Formula	Symmetry	Theory	Absorption of a small sphere in water (400 to 700 nm) [μm²/μm³]	Absorption of a small sphere in water (700 to 1350 nm) [μm²/μm³]
Au1 Ge3 Ir4 La2	P-4m2	DFT-r2SCAN	15	4.6
Bi1 La6 P2 S3	C2/m	r2SCAN+rVV10	11	20